DFT results

compound, system, functional, remark, result
Ru(PF3) adsorbed on Al-terminated RuAl(100), -, rev-vdW-DF2, this method missed its lab check, "E_f (vs. Ru(s), HF(g), PH3(g), H2(g)) -1.80 eV"
F at an interstitial site in a-In2O3, "at a site where it rests at charge -1 as a fluoride ion, with F bonded to In at 2.21 Å, In at 2.34 Å, Fermi level at the conduction band minimum, against ½F2", r2SCAN, a learned potential made the glass; not checked against measurements; one site in one model, formation energy in charge state -1 -2.63 eV